Computed values

The (11-20) surface of TiSi3C4 (P3m1) (7.8 Å film) was studied in LDA, where its conduction band minimum below the vacuum level equals 4.2 eV. Within HSE06, the (100) surface of In3PAs2 (Imm2) (8.5 Å film) is found to have a valence band maximum below the vacuum level of 5.4 eV. InLiRbCsCl6 (F-43m) was studied in HSE06@PBE, where its calculated largest spacing between adjacent energy levels near the Fermi level equals 4.340 eV and its calculated HOMO-LUMO gap equals 4.340 eV. LaAsO3 (P2_1/m) was studied in PET-OMat-S (machine-learned potential), where its average volume per atom equals 14 Å³ per atom. Al9Rh2 (P2_1/c) was studied in PBEsol, where its min. internuclear distance equals 2.445 Å. ordered Pd6ZrGe0.5Si1.5 (P-6) was studied in r2SCAN, where its average volume per atom equals 15 Å³ per atom. Within r2SCAN+SOC, a (110)-oriented slab of AuPd (film thickness ~10 Å, {100}-oriented with respect to the parent cubic axes, Cu in place of the outermost Au) is found to have a D(E) averaged from about 0.2 eV below to about 0.2 eV above E_F of 0.702 states/eV per atom. Within PBEsol, ferroelectric LiTaO3 (R3c) is found to have a lattice constant a of 5.144 Å, a c-axis length of 13.78 Å, a theoretical density of 7.442 g/cm3, a mean NN distance of 1.945 Å and a min. internuclear distance of 1.922 Å. As measured, it has a = 5.154, c = 13.783 Å (single crystal) and a density of 7.45 g/cm³ (3m, single crystal).